Simulation summary

Compound & Space group & Case & Theory & Remark & Quadrupole coupling eQVzz/h of ⁶⁹Ga [MHz] & Net spin on the atom (in its Voronoi cell) [electrons] \\
\hline
wurtzite GaN & P63mc & Ge on Ga's site next to interstitial F, charge +1, spin 1/2, about C1 symmetry, nucleus: Ga with 4 N at 1.95 to 1.97 Å, 2.65 Å from the atom with the most spin & DD-PBE0 on HSE06 geometries & this charge is never the stable one & -3.05 & -0.001 \\